Simulation summary

Fm-3m Ca(111) on 4H SiC(10-10) by r²SCAN+rVV10 (remark: this method failed a lab check: work of separation) => work of separation 2.76 J/m2